compound, system, functional, piezoelectric tensor component e33 at fixed internal coordinates [C/m²], internal-strain contribution to the piezoelectric constant e33 [C/m²], clamped-ion elastic constant C33 [GPa]
Pca2₁ Hf0.5Zr0.5O2 with La on 3.12% and P on 3.12% of the cation sites, "unstressed, one Hf15Zr15LaPO64 special quasi-random structure, single-domain, long axis labelled 1, positive 3 along the polarization relative to the fluorite parent phase", r²SCAN+rVV10, 0.57, -1.92, 429
wurtzite Zn0.67Mg0.33O with Si on 4.17% of the cation sites and compensating vacancies on 4.17% of the cation sites, "stress-free, one quasi-random Zn28Mg16Si2O48 cell, single domain", r²SCAN+rVV10, -0.43, 1.93, 293